Simulation summary

(11-20)-oriented ZnCdMg2O4 surface (P3m1, #156), 8.3 Å film | r²SCAN | VBM depth below vacuum: 5.70 eV
IrRu (P-6m2, #187), substitutional Ni on the Ir site (next to 12 Ir), 25% Ni | GGA-PBEsol (remark: doubtful: the average over energy may be far from the value at the Fermi level itself, and can even change the other way) | DOS near EF (about ±0.4 eV): 0.984 states/eV per atom
SrLiBO3 (P2_1/c, #14), substitutional Ca on the Sr site, 1 in 4 | PBEsol+D3(BJ) | calculated widest DOS gap near the Fermi level EF: 4.473 eV | calculated HOMO-LUMO energy gap ΔEHL: 4.473 eV; vs experiment: SrLiBO3 (P21/c): optical gap = 5.81 eV (powder, sol-gel phosphor host, Gd-doped samples studied, diffuse reflectance)
Co3Pt (Fmmm, #69) | EAM (force field) | C44: 89.54 GPa | Poisson's ratio (Hill): 0.373 | polycrystalline longitudinal sound velocity: 4.536 km/s | S-wave velocity of the polycrystalline material: 2.041 km/s | Debye temperature from elastic wave velocities: 300.4 K
(001)-oriented niobium metal surface (Cccm, #66), 14.4 Å film | r²SCAN | work function φ: 4.58 eV; vs experiment: Nb (bcc, Im-3m): work function = 4.02 eV (single crystal, (001) face)
NiMgP2O7 (C2, #5), substitutional As on the O site (site 1 of 4), 1 in 21 | HSE06 (remark: doubtful: it includes the strain energy of another functional's geometry) | energy of substitution: 7.36 eV
YGa3 (R-3m), (10-11) surface, 10.4 Å film | vdW-DF3-opt2 | work function φ: 3.78 eV
KGdS2 (R-3m), (11-20) surface, 6.1 Å film | SevenNet-0 (machine-learned potential) | surface energy per unit area: 0.73 J/m^2
LaCO (C2/m, #12), substitutional Y on the La site, 1 in 8 | HSE06 | calculated widest DOS gap near the Fermi level EF: 4.445 eV | calculated HOMO-LUMO energy gap ΔEHL: 4.445 eV
(100)-oriented CuLaO3 surface (Pbcm, #57), 8.0 Å film | HSE06 | average distance from each atom to its closest neighbor: 1.921 Å | separation of the film's two opposite outermost atomic planes: 5.925 Å | smallest interatomic separation: 1.792 Å
L12 Rh3Ti, substitutional In on the Ti site, 1 in 8 | r²SCAN | energy of substitution: 1.94 eV
AgAu2 (Fddd, #70), substitutional Mg on the Ag site, 1 in 8 | PET-OMat-S (machine-learned potential) | energy of substitution: -1.37 eV
Cd4MgS3Se2 (P1, #1), neutral missing Se atom (next to 2 Cd and 2 Mg), 30-atom cell, from the pure elements | MACE-MPA-0 (machine-learned potential) | defect formation enthalpy ΔHf: 3.20 eV
Y4SiPTe2 (P2/m) | r²SCAN | DOS near EF (about ±0.4 eV): 0.274 states/eV per atom
RuRh2Pt (I4/mmm), (100) surface, 9.5 Å film | GGA-PBEsol | DOS near EF (about ±0.2 eV): 1.339 states/eV per atom
BiIn2SbTe6, sheet | HSE03 (remark: doubtful) | VBM depth below vacuum: 5.25 eV
(010)-oriented GaCuSTe surface (Cc, #9), 8.0 Å film | HSE06 | calculated smallest direct gap: 2.408 eV
(11-20)-oriented Ga4N3P surface (R3m, #160), 8.3 Å film | BEEF-vdW (remark: doubtful: it includes the strain energy of another functional's geometry) | surface energy per unit area: 0.81 J/m^2
KTl, (11-20) film, about 11 Å thick | HSE06 | calculated bandgap energy: 0.00 eV
Eu3B2O6 (R-3c, #167), substitutional Be on the B site, 1 in 8 | HSE06 | calculated widest DOS gap near the Fermi level EF: 2.299 eV | calculated HOMO-LUMO energy gap ΔEHL: 0.134 eV | total spin magnetic moment of the cell: 83 Bohr magnetons | max. atomic spin moment ms: 6.819 Bohr magnetons
(11-20)-oriented AgAu2RhSc4 surface (R-3m, #166), 11.8 Å film | HSE06 | work function φ: 3.58 eV
HgP2 (Cm, #8), substitutional As on the P site (site 2 of 2), 1 in 24 | HSE06+D3(BJ) | energy of substitution: 0.12 eV
NiGa2O4 (Imma) | PBEsol+DMFT (remark: not the ground state) | largest local d moment surviving at long times in the paramagnet: 1.867 Bohr magnetons | maximum instantaneous local moment of a d shell: 1.902 Bohr magnetons
InYBa2Se5 (P2_1, #4), substitutional Te on the Se site (next to 1 Y), 1 in 20 | r²SCAN | lattice parameter a: 4.299 Å | b-axis lattice constant: 13.51 Å | length of lattice vector c: 9.765 Å | average distance from the dopant site to its nearest neighbor: 2.994 Å | ΔV/V (per-atom volumes): 1.066 %